DFT results

Within ωB97M-V without VV10//ωB97X-D3(BJ), gaseous Mo(C4H6)(CO)4 (name: (butadiene)tetracarbonylmolybdenum) (remark: not checked against measurements) is found to have an α_iso (static, electronic) of 22.7 Å3.
gaseous WF(OH) (name: fluoro(hydroxo)tungsten) was studied in ωB97M-V without VV10//ωB97X-D3(BJ) (remark: not checked against measurements; a ground state's spin is unsure), where its α_iso (static, electronic) equals 8.39 Å3.
Within ωB97M-V without VV10//ωB97X-D3(BJ), gaseous ScS (name: scandium monosulfide) (remark: not checked against measurements) is found to have an α_iso (static, electronic) of 19.5 Å3.
Within ωB97M-V without VV10//ωB97X-D3(BJ), gaseous MoCl2(CO)2 (name: dicarbonyldichloromolybdenum) (remark: not checked against measurements) is found to have an α_iso (static, electronic) of 15.0 Å3.
Within ωB97M-V without VV10//ωB97X-D3(BJ), gaseous HfCl(OH) (name: chloro(hydroxo)hafnium) (remark: not checked against measurements; the spin-orbit correction may lower a closed shell slightly too much) is found to have an α_iso (static, electronic) of 12.1 Å3.
Within ωB97M-V without VV10//ωB97X-D3(BJ), gaseous SiMe(NH2)3 (name: triamino(methyl)silane) (remark: not checked against measurements) is found to have an α_iso (static, electronic) of 9.71 Å3.
Within ωB97M-V without VV10//ωB97X-D3(BJ), gaseous GeCl(NH2) (name: amidochlorogermanium) (remark: not checked against measurements) is found to have an α_iso (static, electronic) of 8.42 Å3.
Within ωB97M-V without VV10//ωB97X-D3(BJ), gaseous BCl2(OH) (name: dichloro(hydroxy)borane) (remark: not checked against measurements) is found to have an α_iso (static, electronic) of 6.91 Å3.
gaseous FeCl2(CO) (name: carbonyldichloroiron) was studied in ωB97M-V without VV10//ωB97X-D3(BJ) (remark: not checked against measurements), where its α_iso (static, electronic) equals 10.4 Å3.
gaseous VH2 (name: vanadium dihydride) was studied in ωB97M-V without VV10//ωB97X-D3(BJ) (remark: not checked against measurements), where its α_iso (static, electronic) equals 6.68 Å3.
gaseous GaH(OMe) (name: hydrido(methoxo)gallium) was studied in ωB97M-V without VV10//ωB97X-D3(BJ) (remark: not checked against measurements), where its α_iso (static, electronic) equals 8.01 Å3.
gaseous Mo(NH2) (name: amidomolybdenum) was studied in ωB97M-V without VV10//ωB97X-D3(BJ) (remark: not checked against measurements; a structure keeps a stray imaginary mode), where its α_iso (static, electronic) equals 11.2 Å3.
Within ωB97M-V without VV10//ωB97X-D3(BJ), gaseous ScCl3(OH2) (name: aquatrichloroscandium) (remark: not checked against measurements) is found to have an α_iso (static, electronic) of 12.4 Å3.
gaseous SiMe3(NHSiMe3) (name: hexamethyldisilazane (HMDS)) was studied in ωB97M-V without VV10//ωB97X-D3(BJ) (remark: not checked against measurements), where its α_iso (static, electronic) equals 19.7 Å3.
gaseous SiEtCl (name: chloro(ethyl)silicon) was studied in ωB97M-V without VV10//ωB97X-D3(BJ) (remark: not checked against measurements), where its α_iso (static, electronic) equals 10.7 Å3.
Within ωB97M-V without VV10//ωB97X-D3(BJ), gaseous WO2(OH)2 (name: dihydroxodioxotungsten) (remark: not checked against measurements) is found to have an α_iso (static, electronic) of 7.66 Å3.
gaseous Ir(acac)2 (name: bis(acetylacetonato)iridium) was studied in ωB97M-V without VV10//ωB97X-D3(BJ) (remark: not checked against measurements), where its α_iso (static, electronic) equals 27.9 Å3.
gaseous AlH2Br (name: bromodihydridoaluminium) was studied in ωB97M-V without VV10//ωB97X-D3(BJ) (remark: not checked against measurements), where its α_iso (static, electronic) equals 7.46 Å3.
gaseous GeEt (name: ethylgermanium) was studied in ωB97M-V without VV10//ωB97X-D3(BJ) (remark: not checked against measurements), where its α_iso (static, electronic) equals 9.90 Å3.
gaseous Sb(OEt) (name: ethoxoantimony) was studied in ωB97M-V without VV10//ωB97X-D3(BJ) (remark: not checked against measurements), where its α_iso (static, electronic) equals 11.0 Å3.
Within ωB97M-V without VV10//ωB97X-D3(BJ), gaseous Nb(NtBu)H (name: (tert-butylimido)hydridoniobium) (remark: not checked against measurements) is found to have an α_iso (static, electronic) of 19.9 Å3.
Within ωB97M-V without VV10//ωB97X-D3(BJ), gaseous Mo(OH)3 (name: trihydroxomolybdenum) (remark: not checked against measurements) is found to have an α_iso (static, electronic) of 8.04 Å3.
gaseous ScCl3(NCMe) (name: (acetonitrile)trichloroscandium) was studied in ωB97M-V without VV10//ωB97X-D3(BJ) (remark: not checked against measurements), where its α_iso (static, electronic) equals 15.8 Å3.
Within ωB97M-V without VV10//ωB97X-D3(BJ), gaseous BCl2(NCO) (name: dichloro(isocyanato)borane) (remark: not checked against measurements) is found to have an α_iso (static, electronic) of 9.46 Å3.